{"compound": "corundum (Al2O3)", "system": "Ni_{i}, charge +1, spin 1/2, about Ci symmetry, nucleus: Ni with 6 O at 2.01 to 2.13 Å and 2 Al at 2.18 Å, part of the defect and with the most spin", "method": "HSE", "remark": "transition-metal guests' couplings missed their lab check; much of the isotropic part may be the PAW potential's error; the orbital term is left out, and may be large", "principal ⁶¹Ni hyperfine value (smallest in size) [MHz]": -3.44, "principal ⁶¹Ni hyperfine value (middle in size) [MHz]": -18.2, "principal ⁶¹Ni hyperfine value (largest in size) [MHz]": 265, "core-polarization part of the isotropic ⁶¹Ni hyperfine coupling [MHz]": 82.7}